Formula, Symmetry, Case, Functional, Surface energy [J/m²]
CaPoO3, Pna21, (010) surface, r2SCAN, 0.82
hexagonal Mo2GeC (20-21) surface, P6_3/mmc, -, r2SCAN, 1.48
GdSc22AlTe12S24, Pmm2, (021) surface, r2SCAN+rVV10, 0.52
orthorhombic Fe2YGdO6 (001) surface, Pmc2_1, -, r2SCAN, 1.29